Computed values

According to RPBE//rev-vdW-DF2, bond cleavage in adsorbed AlH2(N(CH3)2) yielding the adsorbates AlH2 and N(CH3)2 on aluminum-terminated NiAl(100) has an activation barrier relative to the adsorbed reactant of 0.85 eV and an apparent activation energy relative to the gas-phase reactant of -1.20 eV.

According to rev-vdW-DF2, the reaction HfH(NH2)CpCl* → HfH(NH2)Cl* + (Cp)* on Hf/N-terminated HfN(100) (remark: this method missed its lab check) has an activation barrier relative to the adsorbed reactant of 1.89 eV.

According to optB88-vdW//rev-vdW-DF2, the reaction Ni(CH2CHCH2)(Cp)* → Ni(CH2CHCH)(Cp)* + H* on Ni-terminated δ-Ni2Si(100) (axes b < a < c) precovered with 3.8 Cl per nm² (supercell area of 1.05 nm²) (remark: the same calculation in rev-vdW-DF2 missed its lab check on clean surfaces' barriers; the layer rearranges into a higher form than its reference, and a lower one may exist; the barrier may be too high, as the path starts above the reactants' lowest state) has an activation barrier relative to the adsorbed reactant of 0.49 eV.

According to RPBE//rev-vdW-DF2, the reaction Ru(C6H6)(chd)* → Ru(chd)* + C6H6* on Al-terminated RuAl(100) precovered with 16.1 H per nm² (1.61 nm² cell, chd: 1,3-cyclohexadiene) (remark: DFT didn't follow the whole path) has an activation barrier relative to the adsorbed reactant of 1.26 eV.

According to r2SCAN+rVV10//rev-vdW-DF2, Si2H6 decomposition (Si2H6* → 2 SiH3*) on Si-terminated Mo3Si(110) predosed with 3.0 CO per nm² (supercell area of 1.35 nm²) (remark: the same calculation in rev-vdW-DF2 missed its lab check on clean surfaces' barriers; an adsorbate has partly split) has an activation barrier relative to the adsorbed reactant of 0.15 eV.

At the RPBE//rev-vdW-DF2 level, the dissociation step Mo(PF3)3(a) → Mo(PF3)2(a) + PF3(a) on the Si-terminated (10-11) slab of hexagonal MoSi2 shows an activation barrier relative to the adsorbed reactant of 1.56 eV.

At the RPBE//rev-vdW-DF2 level, SiF3N(CH3)2(ads) → N(CH3)2(ads) + SiF3(ads) on HfSi(210) (Si termination, cell axes b < c < a) (remark: DFT didn't follow the whole path; the reactant is unbound in this method, so this means little) shows an activation barrier relative to the adsorbed reactant of 0.61 eV.

At the r2SCAN+rVV10//rev-vdW-DF2 level, the HCOOH* → HCO* + OH* elementary step on ruthenium (0001) with 1.9 1,3-cyclohexadiene molecules per square nanometre (1.59 nm² cell, chd: 1,3-cyclohexadiene) (remark: the same calculation in rev-vdW-DF2 missed its lab check on clean surfaces' barriers) shows an activation barrier relative to the adsorbed reactant of 0.14 eV.